First-principles data

* NH2/NH-terminated β-Si3N4(0001) (6.0 NH2 nm⁻², 6.0 NH nm⁻²), band of the N-H stretch of weakly hydrogen-bonded NH bonded to two Si (2 modes per cell) at the reacting site before the step N-H* + SiH2I2 → N-SiH2I* + HI, 1.5 nm² cell: rev-vdW-DF2 (remark: not checked against measurements) infrared intensity (per cell, field normal to the surface) 25 km/mol
* amorphous SiO2 with 4.1 OH per nm², band of the rock of CH2 bonded to C and N (mixed with the rock of CH3 bonded to C; the lower in wavenumber of 2 such; 3 modes per cell) at the reacting site before the step O-H* + O-Hf(NEtMe)3* → (O)2Hf(NEtMe)2* + HNEtMe (earlier: Hf(NEtMe)4 binds at O-H and loses NEtMe as HNEtMe), 1.5 nm² cell: rev-vdW-DF2 (remark: not checked against measurements; one small patch, and a learned potential made the glass) infrared intensity (per cell, field normal to the surface) 1.6 km/mol
* hydroxylated α-Al2O3(0001) surface with 15.3 bridging OH groups per nm², band of the O-H stretch of hydrogen-bonded OH bonded to two Al (2 modes per cell) at the reacting site before the step O-H* + HfI4 → O-HfI3* + HI, 1.4 nm² cell: DFT-PBEsol (remark: not checked against measurements; rough, from few k-points) infrared intensity (per cell, summed over both in-plane directions) 1400 km/mol
* clean Si(001)-(2×1) surface, band of the symmetric Ge-H stretch of GeH2 bonded to Ge and Si (one mode per cell) at the reacting site after the step Ge2H6(g) → Ge2H5* + H* (at neighbouring atoms of two dimers in one row (bare Si and bare Si)), 2.4 nm² cell: DFT-PBEsol (remark: not checked against measurements; the product may have lower forms; rough, from few k-points) infrared intensity (per cell, summed over both in-plane directions) 44 km/mol
* H/Ge(100)-(2×1) at 1 ML coverage (one H on each dimerized Ge), band of the skeletal bend at N bonded to two C and Hf (mixed with the torsion of CH3 bonded to C; skeletal bend at Hf bonded to Ge and three N; the 3rd highest in wavenumber of 3 such; one mode per cell) at the reacting site after the step Ge-H* + Hf(NEtMe)4 → Ge-Hf(NEtMe)3* + HNEtMe, 1.3 nm² cell: r2SCAN+rVV10 (remark: not checked against measurements; this method's intensities are noisy on Si and Ge, and weak ones by twofold or more; the product may have lower forms) infrared intensity (per cell, field normal to the surface) 1.6 km/mol